HSE06 predicts that LiIn2SbTe2 (#119) has a frequency of the lowest Γ-point optical mode (negative values denote imaginary frequencies) of 41.69 cm-1. PBEsol predicts that CsKNa2Se2 (#99) has an E_f of -1.09 eV atom⁻¹.